{"compound": "lithium vanadium fluoride LiV₂F₆", "space_group": "P3̄1c, No. 163", "method": "r²SCAN+rVV10", "max. atomic moment [Bohr magnetons]": 1.99, "magnetisation μ_0M [T]": 0.61, "spin polarization ratio at the Fermi energy (absolute value) [%]": 100, "energy by which FM order is favored over the best competing order [meV per magnetic atom]": 7}
{"compound": "GePPd₅", "space_group": "P4/mmm, No. 123", "method": "r2SCAN", "magnetic moment [Bohr magnetons per atom]": 0.00}
{"compound": "RbPaS3", "space_group": "Pnma", "method": "HSE06", "calculated smallest valence-to-conduction band separation at the same k-point [eV]": 2.75}
{"compound": "potassium thallium rhenium oxide K₂TlReO₆", "space_group": "Fm3̄m, No. 225", "method": "r2SCAN", "crystallographic density D_x [g/cm^3]": 6.79, "energy above the convex hull of competing phases [meV/atom]": 92, "cohesive energy of the solid [eV atom⁻¹]": 4.45}
{"compound": "Br₄H₂S", "space_group": "C2, No. 5", "method": "rev-vdW-DF2", "cell volume per atom [Å³ per atom]": 28.4}
{"compound": "lead hafnium sulfide PbHfS₃", "space_group": "Pnma, No. 62", "method": "r2SCAN", "crystallographic density D_x [g/cm^3]": 6.59, "energy above the convex hull of competing phases [meV/atom]": -14, "cohesive energy of the solid [eV atom⁻¹]": 4.97, "lab value": "density = 6.84 g/cm³ (orthorhombic, X-ray density)"}
{"compound": "intermetallic Zr₃Rh₂IrSn₃", "space_group": "P6̄2c, No. 190", "method": "r2SCAN", "crystallographic density D_x [g/cm^3]": 9.90, "cohesive energy of the solid [eV atom⁻¹]": 5.81, "DOS(E_F) [per eV per atom]": 0.368}
{"compound": "TlGa4P5", "space_group": "I-4", "method": "HSE06", "calculated smallest valence-to-conduction band separation at the same k-point [eV]": 2.10}
{"compound": "RbAu2Sb3", "space_group": "Cmcm", "method": "the learned potential PET-MAD, at its own relaxed structure and not DFT's", "average atomic volume calculated with a machine-learning force field (MLFF) [Å³ per atom]": 30.23, "energy of formation ΔE_f from a machine-learned interatomic potential [eV atom⁻¹]": -0.195, "machine-learning force field (MLFF) energy above rival phases [meV/atom]": 72}
{"compound": "strontium manganese tin oxide Sr₂MnSnO₆", "space_group": "R3̄, No. 148", "method": "r2SCAN", "crystallographic density D_x [g/cm^3]": 6.11, "energy above the convex hull of competing phases [meV/atom]": 38, "cohesive energy of the solid [eV atom⁻¹]": 5.23}
{"compound": "F₂Mn₂O", "space_group": "Cc, No. 9", "method": "r²SCAN+U", "calculated band gap E_g [eV]": 2.31}
{"compound": "lithium aluminum phosphide Li₃AlP₂", "space_group": "P4̄m2, No. 115", "method": "LAK", "cell volume per atom [Å³ per atom]": 16.0}
{"compound": "β-NaFeO2-type GeN₂Zn", "method": "r²SCANh", "magnetic moment [Bohr magnetons per atom]": 0.00}
{"compound": "rubidium zinc scandium telluride RbZnScTe₃", "space_group": "Cmcm, No. 63", "method": "r²SCAN+rVV10", "ΔH_f [eV atom⁻¹]": -1.17}
{"compound": "MnFeW2O8", "space_group": "P2/c", "method": "r²SCAN+U", "magnetic moment [Bohr magnetons per atom]": 0.08}
{"compound": "Na₂Po", "space_group": "Fm3̄m, No. 225", "method": "HSE06", "calculated band gap E_g [eV]": 1.99}